r²SCAN+rVV10 gives the etch step (*O)2SiF2 + HF(g) → (*O)SiF3 + *OH (HF breaking the Si-O back bond, with a neighbouring group of the surface as the proton's relay; once the site has reacted with 1 HF) on amorphous SiO2 surface with an OH density of 4.1 nm⁻² (reactant-state bonds at one Si centre: r(Si–F) = 1.57/1.57 Å, r(Si–O) = 1.61/1.61 Å, cell area = 1.45 nm²) (remark: one patch of a glass that a learned potential made; one site of one small amorphous model; the surface is metastable, as it has a lower form) a lower bound on the transition state's imaginary frequency of 473 cm-1.